Simulation summary

With LDA+U+SOC, we obtain for GdCdAsO [P4/nmm] a harmonic mean of the directional hole effective masses of 0.224 m_0, a largest local spin magnetic moment μ<sub>spin</sub> of 6.817 μB and a largest magnitude of the atomic orbital moment μ<sub>L</sub> of 0.015 μB.

Calculations on BaSr<sub>2</sub>MgTe<sub>4</sub> [P2/m] (ordered P2/m structure with 46% unlike-atom pairs) with DFT-PBEsol yield an average volume per atom of 35 Å³/atom.